Calculated properties

Task: estimate the r2SCAN meta-GGA result for recoil-free γ-ray resonance absorption by tin-119 in monoclinic TiSn(PO₄)₂ (space group P2₁/m, #11).
Answer: isomer shift against CaSnO3 or SnO2 (Sn) 3.57 mm/s, quadrupole splitting (Sn) 1.87 mm/s, field gradient Vzz (Sn) -22.4 ×10²¹ V/m² and field gradient's asymmetry (Sn) 0.19

Q: What does r2SCAN meta-GGA give for VMoP2 (space group Pmc21)?
A: The energy of formation is -0.8 eV/atom.

Task: estimate the r2SCAN meta-GGA result for Sc3NbAl8 (space group R3m).
Answer: volume 17 Å³/atom

Q: What does r²SCAN+rVV10 give for Ba3Si2N2 (space group P21/m)?
A: The interband ε2 (0.5 eV) is 2.4, the interband ε2 (0.75 eV) is 0.78, the interband ε2 (1 eV) is 1.8, the interband ε2 (1.25 eV) is 2.8, the interband ε2 (1.5 eV) is 3.0 and the interband ε2 (2 eV) is 5.5.

Task: estimate the r2SCAN meta-GGA result for tetragonal TiNbAu (space group P4/nmm, #129).
Answer: theoretical band gap 0.0 eV

Task: estimate the r2SCAN meta-GGA result for WMoB2 (space group I-4m2).
Answer: nearest neighbours (B–B) 1.88 Å, nearest neighbours (Mo–B) 2.31 Å and nearest neighbours (W–B) 2.32 Å

Q: What does r2SCAN meta-GGA give for orthorhombic Mn₃FeGe₂ (space group Ibam, #72)?
A: The largest spin moment within a sphere is 3.72 μB and the best other order less best altermagnet is -158 meV per magnetic atom.

Q: What does r2SCAN meta-GGA give for cubic Ti₆AuSn (space group Pm3̄, #200)?
A: The states at the Fermi level per eV per atom of its element (Ti 3d) is 0.71, the states at the Fermi level per eV per atom of its element (Au 5d) is 0.046, the states at the Fermi level per eV per atom of its element (Sn 5s) is 0.014 and the states at the Fermi level per eV per atom of its element (Sn 5p) is 0.12.

Q: What does r2SCAN meta-GGA give for monoclinic Sr₃NiAu (space group C2/m, #12)?
A: The resistivity times mean free path along worst axis is 43.6 ×10⁻¹⁶ Ω m² and the spin polarisation of current is 8 %.

Task: estimate the r2SCAN meta-GGA result for rhombohedral Ca₂Pt₆AlB (space group R3̄m, #166).
Answer: reflectance (450 nm) 52 %, reflectance (550 nm) 52 %, reflectance (633 nm) 53 % and reflectance (650 nm) 53 %

Task: estimate the r2SCAN meta-GGA result for Au5Ga2Al2 (space group P-1).
Answer: interband ε2 (3 eV) 13 and interband ε2 (5 eV) 4.6

Task: estimate the r2SCAN meta-GGA result for tetragonal TiCu₂Au₃ (space group P4/mmm, #123).
Answer: permittivity at 633 nm (ε1) -7.1 and permittivity at 633 nm (ε2) 15